[r2SCAN+U] FeSc(AsO4)2 (I-4m2): largest spin moment within a sphere = 4.12 μB
[r2SCAN+rVV10] Rb3CaCe2Se6 (C2/m): largest spin moment within a sphere = 0.59 μB
[r2SCAN+U] zinc manganese fluoride ZnMnF4 (P2_1/c): largest spin moment within a sphere = 4.24 μB, best other order less best altermagnet = -0.5 meV per magnetic atom
[r²SCAN] FeNi8Si2 (Immm): largest spin moment within a sphere = 3.15 μB
[r²SCAN] CaFe4As12 skutterudite: largest spin moment within a sphere = 0.89 μB, best other order less best altermagnet = -15 meV per magnetic atom
[r²SCAN] cobalt gallium aluminum sulfide CoGaAlS4 (P4_122): largest spin moment within a sphere = 2.42 μB, best other order less best altermagnet = -10 meV per magnetic atom
[r²SCAN] intermetallic Ti6MoPd (I4/mmm): largest spin moment within a sphere = 0.87 μB
[r2SCAN+U] K2MnP4O12 (Cc): largest spin moment within a sphere = 4.25 μB, mean spin splitting in the top 1 eV of filled states = 0.004 eV, mean spin splitting in the bottom 1 eV of empty states = 0.004 eV, best other order less best altermagnet = 0.0 meV per magnetic atom